First-principles data

Task: estimate the r2SCAN result for V8Ga41 (R-3).
Answer: closest V–Ga contact distance 2.50 Å and shortest Ga–Ga distance 2.69 Å

Task: estimate the r2SCAN+rVV10 result for Ba2InBi2 (P4/mbm).
Answer: imaginary dielectric function ε2 (interband only) at 0.5 eV 18, imaginary dielectric function ε2 (interband only) at 0.75 eV 18, imaginary dielectric function ε2 (interband only) at 1 eV 16, imaginary dielectric function ε2 (interband only) at 1.25 eV 15, imaginary dielectric function ε2 (interband only) at 1.5 eV 15 and imaginary dielectric function ε2 (interband only) at 2 eV 14

Task: estimate the HSE06 result for CaSbF5 (C2/c).
Answer: calculated band gap 4.04 eV

Task: estimate the r2SCAN result for Li3Au5 (Cmmm).
Answer: total DOS at the Fermi energy calculated with SOC 0.23 per eV per atom

Task: estimate the r2SCAN result for Nb2VFe3 (P6_3/mmc) (remark: metallic, and in good metals electrons carry most of the heat).
Answer: bulk/shear modulus ratio 2.04, vl 6.22 km s⁻¹, transverse elastic wave velocity vt 3.39 km s⁻¹, mean sound velocity vm 3.78 km s⁻¹, Debye temperature 467 K and minimum lattice contribution to the thermal conductivity 1.2 W/mK

Task: estimate the r2SCAN+rVV10 result for KHg5Cl11 (C2/m).
Answer: average electron effective mass 0.48 m₀

Task: estimate the r2SCAN result for LiCuMgS2 (Pccm).
Answer: closest Cu–S contact distance 2.12 Å, closest Mg–S contact distance 2.48 Å and closest Li–S contact distance 2.55 Å

Task: estimate the r2SCAN result for La2VAgN (P4/mmm).
Answer: unscreened Drude plasma energy 3.69 eV, minimum principal-axis bare plasma energy ħω_p,min 3.63 eV, position of the lowest plasmon resonance 11.31 eV, plasmonic FOM (−Re ε/Im ε) at 633 nm 0.04, opaque-surface solar absorptance α_sol 48 % and daylight transmittance of a 10 nm film 31 %